Calculated properties

| crystal | case | functional | remark | energetically favored charge state with E_F at the VBM of silicon [e] | stable charge state with the Fermi level at the conduction band minimum of Si [e] |
|---|---|---|---|---|---|
| threefold-coordinated Si with two O and one Si neighbours and an unpaired dangling bond, near the SiO2/Si(110) interface | depth in a-SiO2 = 1.4 Å, relative to interface 1 | r2SCAN | one site in one model; shallow levels aren't counted | 1 | 0.00 |
| O-decorated N vacancy close to the interface of Si3N4 on Si(001) | distance from interface 1 into the Si: 0.1 Å | HISS | one site in one model; shallow levels aren't counted | 1 | 0.00 |